First-principles data

Ge2BiSbS5 (R3m), uniaxial strain ε = +0.8% along [0001]
functional: rev-vdW-DF2
cell volume per atom: 24 Å3/atom

Nb6AlSb (Pm-3)
functional: PET-MAD-S 1.6 (machine-learned potential)
cell volume per atom: 18 Å3/atom

NiCu3 (Cmmm), +1.2% biaxial strain in the (100) plane
functional: r²SCAN
calculated E_g: 0.0 eV
measured: unstrained Cu0.75Ni0.25 (alloy, Fm-3m): band gap = 0 eV (metallic, no gap)

Pb2ZrTiO6 (I4mm), under biaxial strain of -2.4% in the (001) plane
functional: GGA-PBE
E(ε) − E(0): 6.474 meV atom⁻¹
mean in-plane stress σ_∥ (positive = tensile): -1.944 GPa

CoRhS2Br2, 2D sheet, using the CoCrS2Br2 cell parameters
functional: DFT-LDA
mean NN distance: 2.301 Å
distance between the outermost atomic planes: 5.503 Å
mean distance d_avg of the 6 nearest atoms from the Rh site: 2.364 Å

CsSnClI2 (Pmmm), uniaxial strain ε = -1.5% along [010]
functional: DFT-LDA
calculated E_g: 1.6 eV

Zr2S3Te (Pmn21), -2% biaxial strain in the (010) plane
functional: SCAN
remark: doubtful
DOS near E_F (about ±0.4 eV): 0.310 states/eV per atom

ZrMg (Pm-3m)
functional: PET-OMAD-S (machine-learned potential)
remark: without LO-TO splitting
highest optical phonon frequency at Γ: 267 1/cm

PdAg7 (Pmm2)
functional: GGA-PBE
formation energy from the elements: 0.0 eV atom⁻¹

Hf2TiSe4Te2 (P3m1)
functional: r2SCAN+D3(BJ)
cell volume per atom: 26 Å3/atom

α-B6O, uniaxial strain ε = -0.8% along [1-100]
functional: r2SCAN+rVV10
remark: doubtful
hole effective mass (harmonic mean over directions): 0.513 m_e

WGeO4 (Cmmm)
functional: GGA-PBE
remark: doubtful: it includes the strain energy of another functional's geometry
formation energy from the elements: -1.7 eV atom⁻¹

ZrHf2S6 (P-3m1)
functional: HSE
calculated E_g: 1.6 eV

CdCu5 (P6/mmm)
functional: GGA-PBE
formation energy from the elements: 0.1 eV atom⁻¹

In3GaSb4 (P-43m)
functional: r2SCAN+rVV10
cell volume per atom: 33 Å3/atom

VCr5Co4 (P4/mmm)
functional: GGA-PBEsol
crystal density: 8.096 g/cm3
mean NN distance: 2.439 Å
unit-cell edge length a: 2.835 Å
c-axis length: 13.96 Å
average distance from the Cr site to its first coordination shell: 2.531 Å